Simulation summary

rhombohedral InTe (R-3m) by r2SCAN + SOC (remark: The undoped crystal's own electrons and holes change the coefficient by 10 μV/K or more up to 10¹⁸ per cm³ at 600 K and up to 10¹⁹ at 900 K, and the second set's often at heavier doping and lower temperature too. Those values hang on the gap, and on giving electrons and holes the same relaxation time. r2SCAN usually makes a gap too narrow. HSE06 gives these bands a gap of 0.84 eV) -> 600 K thermoelectric power (TEP) without doping -33 μV K⁻¹
monoclinic Pb2Ti3O8 (C2/m), Cr-for-Ti substitution (CrTi), site 4h at 0 0.26 0.5 by r2SCAN+rVV10 with HSE06 band edges -> (2+/+) level relative to the valence band maximum 0.12 eV
V5Ge3 (I4/mcm) by r2SCAN (remark: The state that began with all its spins parallel has lost its moments, and lies 20 meV per spin above this order in r2SCAN, which is far less than parallel spins do in the model. So its spins don't follow the model, and none of these values can be relied on) -> smallest spin wave velocity 150 km s⁻¹
EuIrSn2 (Cmcm), 193Ir Mössbauer spectrum by r2SCAN -> quadrupole splitting ΔEQ of Ir -1.69 mm/s, iridium electric field gradient (Vzz) -9.76 ×10²¹ V/m², Ir quadrupolar asymmetry parameter ηQ 0.89
CdIn4As4S (R3m), electrons by r2SCAN + SOC (remark: The undoped crystal's own electrons and holes change the coefficient by 10 μV/K or more up to 10¹⁸ per cm³ at 600 K and up to 10¹⁸ at 900 K, and the second set's often at heavier doping and lower temperature too. Those values hang on the gap, and on giving electrons and holes the same relaxation time. r2SCAN usually makes a gap too narrow. HSE06 gives these bands a gap of 0.39 eV) -> peak τ-scaled power factor σS²/τ at 300 K under the constraint abs(S) ≥ 100 μV K⁻¹ 0.55 ×10¹⁰ W/(m K² s)
Al(111) contact to antimonene monolayer by r2SCAN+rVV10 -> VL shift on addition of the two-dimensional layer -0.025 eV
tetragonal AuAlBi (P4/nmm), 197Au Mössbauer spectrum by r2SCAN -> quadrupole splitting ΔEQ of Au -0.16 mm/s, gold electric field gradient (Vzz) -1.55 ×10²¹ V/m², Au quadrupolar asymmetry parameter ηQ 0.00
monoclinic LaTa3O9 (C2/m), missing Ta atom (VTa), site 4i at 0.42 0 0.26 by HSE06 (remark: further charges may be stable) -> (3+/2+) level relative to the valence band maximum 1.11 eV
OsClF3 (P-1) by r2SCAN+rVV10 -> osmium electric field gradient (Vzz) 48.5 ×10²¹ V/m², Os quadrupolar asymmetry parameter ηQ 0.44, magnitude of e²qQ/h at the Os site 1009 MHz, highest zero-field quadrupole resonance frequency of the Os nuclei 521 MHz
tetragonal Ba6Hf5S16 (I4/mmm), holes in the valence band by HSE06 + SOC -> maximum power factor divided by relaxation time at 300 K 14 ×10¹⁰ W/(m K² s), maximum power factor divided by relaxation time at 600 K 26 ×10¹⁰ W/(m K² s), maximum power factor divided by relaxation time at 900 K 39 ×10¹⁰ W/(m K² s)
Zr–Mo–Ni metallic glass (50 at.% Zr, 39 at.% Mo and 11 at.% Ni) by r2SCAN (remark: a learned potential made the glass) -> tensile modulus 71.448 GPa
tetragonal IrAuZn (P4/nmm) by r2SCAN -> magnitude of e²qQ/h at the Au site 154 MHz, highest zero-field quadrupole resonance frequency of the Au nuclei 76.8 MHz
monoclinic Ca3PuN4 (C2/m) by r2SCAN shifted to the HSE06 gap -> RI at 589 nm (along c) 2.69, refractive index n at 589 nm for polarisation normal to (100) 2.94, refractive index nb at 589 nm 3.15
tetragonal MgCN2 (I-42d), at 300 K by r2SCAN -> a-axis κph within one 100 nm crystallite 3.4 W m⁻¹ K⁻¹, κL along b in a single 100 nm grain 3.4 W m⁻¹ K⁻¹, lattice thermal conductivity along the c axis within a single 100 nm grain 6.7 W m⁻¹ K⁻¹
orthorhombic Ni5IrZn6 (Cmmm) by r2SCAN -> iridium electric field gradient (Vzz) 1.37 ×10²¹ V/m², Ir quadrupolar asymmetry parameter ηQ 0.52, magnitude of e²qQ/h at the Ir site 27.1 MHz, highest zero-field quadrupole resonance frequency of the Ir nuclei 14.1 MHz
monoclinic GeBrF (P2_1/m) by r2SCAN+rVV10 shifted to the HSE06 gap -> photon energy hν at the 10 per micron onset of direct absorption 4.10 eV
DyCuSn (P63mc), neutral Sn vacancy, Sn-rich by r2SCAN -> defect formation energy without geometry optimisation 3.98 eV
CoPt2 (I41/amd) by r2SCAN -> average QTAIM charge of Co 0.69 e, average QTAIM charge of Pt -0.34 e
hexagonal Y7Rh3 (P6_3mc) by r2SCAN -> rhodium electric field gradient (Vzz) 9.01 ×10²¹ V/m², Rh quadrupolar asymmetry parameter ηQ 0.23
tetragonal Sr2Ca2Bi2S (I4/mmm) by HSE06 + SOC -> intrinsic electrical conductivity in the a direction divided by the relaxation time at 600 K 0.0017 ×10¹⁸ per Ω m s, intrinsic electrical conductivity in the a direction divided by the relaxation time at 900 K 0.041 ×10¹⁸ per Ω m s, intrinsic c-axis conductivity per unit relaxation time (σc/τ) at T = 600 K 0.0014 ×10¹⁸ per Ω m s, intrinsic c-axis conductivity per unit relaxation time (σc/τ) at T = 900 K 0.028 ×10¹⁸ per Ω m s
cubic Cs2TlCrI6 (Fm-3m) by r2SCAN + SOC -> magnetic anisotropy constant K -0.0011 MJ/m³, magnetic anisotropy energy (MAE) -0.0029 meV per magnetic atom
spinel AgIn5S8, Mn-for-In substitution (MnIn), site 16e at 0.63 0.63 0.63, in the growth that favours it most by r2SCAN with HSE06 band edges -> formation energy at the VBM for charge state +1 -0.33 eV, formation energy at the VBM for charge state 0 0.41 eV, formation energy at the VBM for charge state -1 1.54 eV
AuSb (Cmcm) by r2SCAN+rVV10 -> gold electric field gradient (Vzz) -14.2 ×10²¹ V/m², Au quadrupolar asymmetry parameter ηQ 0.74, magnitude of e²qQ/h at the Au site 188 MHz, highest zero-field quadrupole resonance frequency of the Au nuclei 102 MHz
rhombohedral Zr2FeZn3 (R-3m) by r2SCAN + SOC -> magnetic anisotropy constant K -0.12 MJ/m³, magnetic anisotropy energy (MAE) -0.072 meV per magnetic atom